Calculated properties

| Formula | Symmetry | Theory | Remark | Heat of formation [eV per atom] |
|---|---|---|---|---|
| Hf₂S₂SeTe | Cm | LDA | doubtful: it includes the strain energy of another functional's geometry | -1.37 |